Calculated properties

At the DFT-r2SCAN level, Ba2YReO6 (space group Fm-3m) shows a highest NQR line (O) of 0.422 MHz.